[GGA-PBEsol] Co₄Ir₂Fe [Amm2]: density of states within about 0.4 eV of the Fermi level = 1.277 states/eV per atom, spin polarisation near the Fermi level = -20.19 %, largest spin moment on one atom = 2.558 μB, energy of mixing from Ir3Co4 and Fe3Co4 in the I4/mmm structure = -18.95 meV/atom
[LDA] Hf₂ZrSeS₅ [Cm]: hole mass (harmonic mean over directions) = 0.732 m_e
[HSE] (110)-oriented PdFeNb₂ surface [P4/mmm], 7.9 Å thick: calculated band gap = 0.0 eV
[MACE-MPA-0 (machine-learned potential)] ZnCa₂SrO₄ [Cmcm]: shear modulus (Hill average) = 51.63 GPa, Young's modulus (Hill average) = 131.0 GPa, Poisson's ratio (Hill average) = 0.269
[GGA-PBEsol] Au5AgSi [P4/mmm], neutral Si vacancy, 28-atom cell, from the pure elements (remark: doubtful): formation energy = 1.0 eV
[r²SCAN] CuIrLaCa [Amm2]: density of states within about 0.2 eV of the Fermi level = 0.536 states/eV per atom, mean Fermi velocity = 4.211 10⁵ m/s
[r²SCAN] Bi₅Sn₂In₅ [C2/m] (remark: doubtful: it relaxed to a cell whose proportions differ from the given one's by over 8%): density of states within about 0.4 eV of the Fermi level = 0.471 states/eV per atom
[mBEEF] Al₄Co₅Ta [P4/mmm]: density of states within about 0.2 eV of the Fermi level = 0.322 states/eV per atom
[AM05] Ni₂UP₂ [I4/mmm]: density of states within about 0.4 eV of the Fermi level = 1.353 states/eV per atom, spin polarisation near the Fermi level = 38.16 %, largest spin moment on one atom = 1.330 μB
[r²SCAN] (110)-oriented ordered Zr₀.₈Ti₀.₂In surface [P4/mmm], 8.7 Å thick: calculated band gap = 0.0 eV
[HSE] L12 Rh₃V, Si_Rh center, substitution level 1/24: density of states within about 0.4 eV of the Fermi level = 0.425 states/eV per atom
[GGA-PBEsol] Co5InAl4 [P4/mmm], (101) surface, 11.1 Å film (remark: doubtful): spin polarisation near the Fermi level = -22.68 %
[EAM (force field)] (001)-oriented Ni₅Pt₂Fe₂ surface [C2/m], 12.5 Å thick: surface energy = 2.2 J/m²
[HSEsol] (110)-oriented Al₂CuPd₂Y₃Mg surface [Amm2], 3.8 Å thick: density of states within about 0.2 eV of the Fermi level = 0.464 states/eV per atom
[r2SCAN+D3(BJ)] NbZrHf₂S₈ [Pm], 2D slab, 2L: mean distance to the nearest neighbour = 2.514 Å, height between the outermost atoms = 8.828 Å, mean spacing of the layers = 5.871 Å
[GGA-PBEsol] InKTe₂ [I4̄2d] (remark: doubtful: the cell is unstable against strain in DFT): elastic constant C11 = 40.96 GPa, elastic constant C12 = 17.58 GPa, elastic constant C13 = 12.20 GPa, elastic constant C33 = 11.83 GPa, elastic constant C44 = 5.73 GPa
[OFR2] InAg₅ [R3m], Sn_In center, substitution level 1/4 (remark: doubtful): density of states within about 0.4 eV of the Fermi level = 0.258 states/eV per atom
[GGA-PBEsol] ScV2 [I4/mmm]: elastic constant C13 = 72.24 GPa, elastic constant C33 = 196.6 GPa, elastic constant C44 = 46.85 GPa, Poisson's ratio (Hill average) = 0.296, longitudinal speed of sound in a polycrystal = 6.114 km/s, transverse speed of sound in a polycrystal = 3.293 km/s
[r²SCAN] CuNa₂CsO₂ [I4/mmm]: lattice constant a = 4.607 Å, lattice constant c = 9.975 Å
[HSE03] (100)-oriented NiPtFe surface [C2], 8.5 Å thick: calculated band gap = 0.0 eV
[HLE17] GaRu₂P [P4/mmm]: density of states within about 0.4 eV of the Fermi level = 0.310 states/eV per atom
[HSEsol] (112̄0)-oriented GaYN₂ surface [P3m1], 7.0 Å thick: calculated band gap = 2.4 eV
[GGA-PBEsol] A15 SnTa₃, Ca_Sn center, substitution level 1/8: substitution energy = 3.6 eV
[rVV10] CuAsF5 [C2/c] (remark: not the ground state): bulk modulus = 28 GPa